{"formula": "AgAlGeS4", "sg": "I-4", "xc": "TM", "CBM effective mass [m0]": 0.68}